formula & space group & case & method & remark & result \\
\hline
CuZnS4 & P21/c & (001) surface, 11.9 Å film & PBEsol & doubtful: it includes the strain energy of another functional's geometry & surface energy per unit area 0.46 J/m2 \\
Ca₂Si₃C & R32, #155 & chlorine-for-carbon substitution, 1 in 4 & PBE & - & average distance from the impurity site to the 3 nearest atoms 2.626 Å; lattice volume change on a per-atom basis 12.30 % \\
Ir3Rh & I4/mmm & (100) surface, 3.8 Å film & PBEsol & - & surface energy per unit area 3.16 J/m2 \\
PbGe & F4̄3m, #216 & (1 1 0) slab, 11.4 Å film & optB88-vdW & - & electron work function 4.55 eV \\
GaAl₂PAs₂ & Imm2, #44 & (0 1 0) slab, 18.0 Å film & AM05 & - & ionisation energy 5.13 eV \\
ordered GaSe₀.₂₅S₀.₇₅ & P3m1, #156 & under -0.8% of biaxial strain in the (0001) plane & rev-vdW-DF2 & - & calculated maximum gap around the Fermi energy 1.447 eV; calculated E_gap (HOMO-LUMO) 1.447 eV \\
Al3As2Sb & Imm2 & Sn substituting for Sb, 1 in 5 & PBEsol & - & calculated maximum gap around the Fermi energy 0.448 eV; calculated E_gap (HOMO-LUMO) 0.000 eV \\
cubic perovskite KTO & - & neutral vacant potassium site, 35-atom cell, from the pure elements & SevenNet-0+D3(BJ) (machine-learned potential) & - & formation energy 3.97 eV \\
VSiC₂ & P3m1, #156 & - & PBE & - & formation energy per atom 0.07 eV per atom \\
SnGeSi & Imm2, #44 & - & r2SCAN & - & density of states N(E) averaged over approximately E_F ± 0.2 eV 0.049 states/eV per atom \\
PtNiGe₂ & Pmn2₁, #31 & - & PBE & - & unit-cell edge length a 3.650 Å; unit-cell parameter b 5.578 Å; unit cell dimension c 6.063 Å; theoretical density 10.74 g/cc; mean nearest-neighbour (NN) spacing 2.449 Å; minimum distance between any two atoms 2.437 Å \\
La₂AlFeO₆ & P4/mmm, #123 & - & PBE & - & volume per atom 11.2 Å³ per atom \\
InGa₂N₃ & P3m1, #156 & magnesium-for-gallium substitution (site 2 of 4), 1 in 12 & PBEsol & doubtful: the moment doesn't fit the electron count, so bands are partly filled on this k-mesh & net magnetic moment of the simulation cell (spin only) 0.596 μ_B; maximum local spin moment 0.035 μ_B \\
Ni₈As₆BiSb & Fmm2, #42 & - & PBE & - & volume per atom 15.6 Å³ per atom \\
smithsonite (zinc carbonate) & - & - & LDA & - & calculated maximum gap around the Fermi energy 3.576 eV; calculated E_gap (HOMO-LUMO) 3.576 eV \\
CuInAl & - & thin film exposing the (110) face, about 9 Å thick, with Tl for the outermost In & PBEsol & - & electron work function 4.29 eV \\
corundum-type In2O3 & R-3c & (0001) surface, 9.8 Å film & r2SCAN & doubtful: it includes the strain energy of another functional's geometry & surface energy per unit area 1.28 J/m2 \\
Si₂CGe & R3m, #160 & (112̄0) slab, 7.0 Å film & revPBE & - & density of states N(E) averaged over approximately E_F ± 0.2 eV 0.212 states/eV per atom \\
CrAlO₂Cl₂ & Pmm2, #25 & two-dimensional crystal, 1 layer & PBE & doubtful & ionisation energy 5.99 eV \\
Ga₂NP & P3m1, #156 & silicon-for-nitrogen substitution (site 1 of 2), 1 in 8 & PBEsol & - & energy of substitution 1.90 eV \\
GaTaO4 & I41/amd & (110) surface, 6.8 Å film & HSE06@PBE & - & electron affinity 4.00 eV \\
SnSi₄CGe₄ & Cm, #8 & neutral vacant germanium site (site 4 of 4), 30-atom cell, from the pure elements & LDA & doubtful: it includes the strain energy of another functional's geometry & formation energy 1.81 eV \\
ordered Si₀.₅Ge₀.₂₅Sn₀.₂₅ & Pmm2, #25 & neutral native tin interstitial, 32-atom cell, from the pure elements & PET-MAD-S 1.6 (machine-learned potential) & - & formation energy 3.67 eV \\
Na4IrO4 & I4/m & (001) surface, 9.5 Å film & PBE & doubtful & magnetization M 0.03 μ_B/atom \\